formula & case & theory & remark & mean energy of the second-lowest majority-spin Nb d level in the conduction band above the valence band edge [eV] & lowest energy of the second-lowest majority-spin Nb d-like level lying in the conduction band, measured from the valence-band maximum [eV] & top of the second-lowest spin-majority Nb d sub-band lying in the conduction band relative to the valence band maximum [eV] & filling of the second-lowest majority-spin Nb d level in the conduction band [%] & fraction on the niobium atom of the second-lowest majority-spin Nb d level in the conduction band [%] \\
\hline
Nb-doped MgZnO$_{2}$ (Pmc2₁) with 3.12% of the Mg sites replaced by Nb (6.6×10²⁰ cm⁻³) & long-range-ordered alloy, regularly spaced neutral dopants, constrained to the pristine r2SCAN cell, no SO coupling & r²SCAN & not checked against measurements & 4.99 & 4.85 & 5.44 & 0.0 & 56 \\